Simulation summary

| Formula | System | Method | K–Se nearest-neighbour bond length for charge 0 [Å] | Distance of the K atom from the lattice site, charge 0 [Å] | K–Se nearest-neighbour bond length for charge -1 [Å] | Distance of the K atom from the lattice site, charge -1 [Å] | K–Se nearest-neighbour bond length for charge -2 [Å] | Distance of the K atom from the lattice site, charge -2 [Å] |
|---|---|---|---|---|---|---|---|---|
| 2H-tungsten diselenide | K_W | HSE06 | 2.72 | 0.31 | 2.76 | 0.09 | 2.76 | 0.04 |